Computed values

[PBEsol ΔSCF on r2SCAN+rVV10 geometries] gaseous osmium tetroxide (OsO4), Os atom (bonded to 4 O), isolated-molecule calculation (remark: its lab check passed, but lacked some of these elements; functionals disagree widely; less sure for a transition metal in a compound): core-level Os 4f7/2 binding-energy shift (relative to Os bonded to 10 C in gaseous OsCp2) = 8.47 eV